Computed values

amorphous In2O3 network, reaction In-O + NH3 → In-NH2 + H-O of one molecule with one In-O bond, at one 2.21 Å bond picked for a low transition state, with the attacked In bonded to 5 O, and the leaving O to 4 In at angles of 86°, 94° and 146° to the bond, at the transition state by r²SCAN+rVV10 (remark: a learned potential made the glass; other bonds change too) → Bader charge of the attacked In 1.86 e, Bader charge of the leaving O -1.33 e, Bader charge of the molecule's N -1.34 e, Bader charge of the transferred H 0.64 e
amorphous InGaZnO4 network, reaction In-O + H2 → In-H + H-O of one molecule with one In-O bond, at a typical 2.26 Å In–O bond (attacked In with CN = 6 to O, leaving O bound to 2 Zn + 2 In, angles 90°, 99° and 132° to the bond), at the saddle point by r²SCAN+rVV10 (remark: a learned potential made the glass; reducing the cations instead may be far more favourable) → Bader charge of the attacked In 1.90 e, Bader charge of the leaving O -1.24 e, Bader charge of the molecule's attacking H -0.30 e, Bader charge of the transferred H 0.29 e